Mg_Ga-Ge_Ga in gallium nitride (GaN) (charge 0, C1 symmetry, local vibrational mode: the 4th highest of 4, in a phonon gap) was studied in r2SCAN, where its fractional contribution of the defect's magnesium atom to the kinetic energy of the mode equals 0.38, its mode kinetic energy fraction on the top contributor of 4 nearby Ga atoms equals 0.09, its fractional contribution of a nearby gallium atom to the kinetic energy of the mode (2nd highest of 4 such contributions) equals 0.08, its mode kinetic energy fraction on the 3rd-largest contributor of 4 nearby Ga atoms equals 0.07, its squared amplitude of the normalized mass-weighted eigenvector on a Ge atom close to the defect equals 0.04 and its fraction of the mode's kinetic energy on a nearby Ga atom (4th largest contribution among 4 such atoms) equals 0.03.
Within HSE06 ΔSCF on r2SCAN+rVV10 geometries, a surface O atom (bonded to Si, and to Si of the adsorbate; 0.8 Å below the adsorbate-free surface's top heavy atom) beside reacted SiMe3(NMe2) (split into C3H9Si (on O) and C3H9N (with CH3 from the slab, with no bond to the surface)) on (101)-oriented α-cristobalite SiO2 with 4.9 × 10¹⁴ surface OCH3 groups/cm² (surface coverage 0.61 nm⁻²) (remark: its lab check passed, but had no case like this; other products may be lower) is found to have an O 1s core-level binding energy (CLBE, from the surface's pre-adsorption vacuum level, aligned to one measured peak) of 536.41 eV and an O 1s relative binding energy (substrate line set to zero) of -0.39 eV.
Within r2SCAN, an excess Nb atom in non-crystalline Mo2C (relaxation started from the biggest holes in the network, averaged over sites) (remark: this method missed its lab check; a learned potential made the glass; single hops understate the barrier to diffusion) is found to have a min Em (single hop) of 2.60 eV and a solution energy at the transition state of the lowest-barrier hop (bulk Nb reference) of 3.10 eV.
Within LAK on r2SCAN geometries, an O atom (bonded to 2 In, 1 Ga and 1 Zn; 3.52 Å from the defect) at an O vacancy (charge +2; the missing O was bonded to 3 Ga; nearest metals Ga at 2.4 Å, Ga at 2.8 Å, Ga at 2.9 Å, Ga at 3.2 Å and Ga at 3.3 Å) in a-InGaZnO (In:Ga:Zn = 1:4:1) (remark: such values missed their lab check; a learned potential made the glass; includes a lasting rearrangement of the glass) is found to have a ¹⁷O QCC (C_Q) of 2.26 MHz.